DFT results

| crystal | system | method | remark | log10 of the rate constant (s⁻¹) for reaction from the adsorbed state at 400 °C | log10 of the rate constant (s⁻¹) for reaction from the adsorbed state at 600 °C | log10 of the rate constant (s⁻¹) for reaction from the adsorbed state at 800 °C | log10 of the rate constant (s⁻¹) for reaction from the adsorbed state at 1000 °C |
|---|---|---|---|---|---|---|---|
| 2×1-reconstructed Si(001) with all other surface sites terminated by Cl | reaction NH3(g) → NH2* + H* (dissociative adsorption) at the two atoms of one dimer (bare Si and bare Si), 2.36 nm² cell | transition-state theory on HSE06-D3(BJ)//r²SCAN+rVV10 | r2SCAN+rVV10 missed its lab check on barriers | 5.4 | 7.2 | 8.3 | 9.0 |